Within HSE, Sb2B2P3As (P3m1) (on the lattice of Al2B2P3As) is found to have a theoretical Eg of 0.00 eV.
TiSn₃SSe₇ (P3m1, no. 156) was studied in r2SCAN+D3(BJ), where its theoretical Eg equals 0.33 eV.
Within LAK, Zr2Si (I4/mcm) (+0.75% uniaxial strain along [001]) is found to have a theoretical Eg of 0.00 eV. As measured, unstrained Zr2Si (tetragonal, I4/mcm) has a band gap of 0 eV (metallic, no gap).
CoCu5Pd3 (Imm2) (at 20 GPa) was studied in LDA, where its theoretical Eg equals 0.00 eV.
Within B3LYP, Y₂LuScS₆ (C2/m, no. 12) is found to have a theoretical Eg of 1.85 eV.
Within BLYP, Ni₃AgPb₂Bi (Cm, no. 8) (at the lattice parameters of Ni₃AgSn₂Bi) is found to have a theoretical Eg of 0.00 eV.
Ti5Co2 (C2/c) (at 5 GPa) was studied in HSEsol, where its theoretical Eg equals 0.00 eV.
Mo₂WPt₆Cu₃ (Cmmm, no. 65) (ε_biax = +1% in the (001) plane) was studied in HISS, where its theoretical Eg equals 0.00 eV.